Simulation summary

MACE-MPA-0 (machine-learned potential) predicts that Be₄RuGe [#216] has a bulk modulus B0 of 301 GPa.